Calculated properties

r²SCAN predicts that the (310) surface of A15 Mo3Os [Pm-3n] has a vacuum work function of 4.43 eV.